compound; method; remark; 200 °C forward rate constant per site at unit coverages, log10(k/s⁻¹); 300 °C forward rate constant per site at unit coverages, log10(k/s⁻¹); 400 °C forward rate constant per site at unit coverages, log10(k/s⁻¹); log10(k_rev/s⁻¹) at 300 °C, per site at unit coverages
reaction MoO(OH)* + H* → MoO* + H2O* on Mo/Si-terminated tetragonal MoSi2(110); harmonic transition-state theory on RPBE//rev-vdW-DF2; "the saddle is only one stage's, and another may be higher; DFT didn't follow the whole path"; -5.9; -2.5; -0.2; 10.6